## bare Cu(111) versus amorphous SiO2 with 4.1 OH per nm², initial uptake of Hf(NO3)4 after the inhibitor butanethiol (100 Pa; a layer with a one-molecule gap in each cell wherever it stays), precursor at 10 Pa
transition-state theory on rev-vdW-DF2//r2SCAN+rVV10 (no better than guessing on published processes) results
remark: this method missed its lab check on sticking probabilities; first steps on ideal surfaces, not a film's selectivity; one patch of a glass that a learned potential made; the slab has a lower form; this approach missed its lab check on selectivity; uptake on Cu(111) is rough
log10 of the uptake rate ratio of Cu(111) to SiO2 at 150 °C: -19.3
log10 of the uptake rate ratio of Cu(111) to SiO2 at 250 °C: -15.3